Simulation summary

[MACE-MPA-0 (machine-learned potential)] Sr2IrH5 [I4mm]: V/N = 14.1 Å³ per atom
[r²SCAN] ScGaAl2N4 [#8]: V/N = 11.7 Å³ per atom
[r²SCAN] AlNbO4 [#216]: lattice constant a = 8.273 Å, ρ_calc = 2.157 g/cm^3, ⟨d_NN⟩ = 1.762 Å, shortest Al nearest-neighbour distance = 1.747 Å, longest Al–X distance (X = first-shell neighbor) = 1.747 Å
[DFT-LDA] NbPt2 [#71]: E_form = -0.72 eV atom⁻¹
[r²SCAN] Ga3P2Sb [#8]: V/N = 22.9 Å³ per atom
[DFT-LDA] Cu2ZnSnSe2Te2 [Fmm2]: theoretical band-gap energy = 0.00 eV
[GGA-PBEsol] B2 NiMn, -0.8% [110] uniaxial strain: theoretical band-gap energy = 0.00 eV [experiment: unstrained NiMn (L1_0, P4/mmm): band gap 0 eV (a metal, no gap)]
[HSE] Ti2Ir2BiSb [P-4m2]: lowest Γ-point phonon frequency excluding acoustic modes (imaginary reported as negative) = 81.65 1/cm
[r²SCAN] SrZn3 [#166]: E_form = -0.24 eV atom⁻¹
[SOGGA] AlB2-type ZrB2 [P6/mmm], +2.25% shear strain between [11-20] and [1-100] (remark: without LO-TO splitting): highest Γ-point phonon frequency = 826 1/cm
[DFT-LDA] RhCu2Sn [#12]: theoretical band-gap energy = 0.00 eV
[HSE06+BSE] AcHgO6I [#149], (10-10) biaxial strain, ε = +3%: E_b (lowest direct exciton) = 0.608 eV
[rVV10] Pt2Se3Te [P3m1], -2% uniaxial strain along [1-100]: lowest Γ-point phonon frequency excluding acoustic modes (imaginary reported as negative) = 32.10 1/cm
[DFT-LDA] Hf6NiGe2 [P-62m], +1% uniaxial strain along [0001]: DOS near E_F (about ±0.2 eV) = 0.951 states/eV per atom, E_strained − E_unstrained = 0.878 meV atom⁻¹, longitudinal stress in uniaxial tension (+) or compression (−) = 0.947 GPa
[PET-MAD-S 1.6 (machine-learned potential)] RbLi2F3 [#139]: V/N = 12.1 Å³ per atom
[HSE] HfS [#194]: V/N = 16.8 Å³ per atom